Within r2SCAN molecular dynamics, the recoil ejection of Si from the surface of Si(111), with one F on each top Si atom (kick along the outward normal to the Si atom, which has 4 Si-Si bonds to the surface and lies 2.36 Å below the highest atom, 1.15 nm² cell at 0 K, one trajectory after a recoil of 13.01 eV) is found to have a greatest force pulling the Si back of 4.66 eV/Å, a rise of the Si at the greatest force of 1.79 Å, an angle of its flight from the normal (as the Si comes clear) of 10 degrees, a kinetic energy of its lateral motion (as the Si comes clear) of 0.01 eV, a kinetic energy of the slab (as the Si comes clear) of 1.67 eV and a largest displacement in the slab (as the Si comes clear) of 1.56 Å.